First-principles data

At the PET-MAD-S 1.6 (machine-learned potential) level, the (010) surface plane of monoclinic CuF2 (7.0 Å film) shows a surface energy of 0.83 J/m².
According to DFT-PBEsol, a neutral carbon interstitial in rhombohedral Sb in R-3m, no. 166 (32-atom cell) has a density of states within about 0.4 eV of the Fermi level of 0.345 states/eV per atom.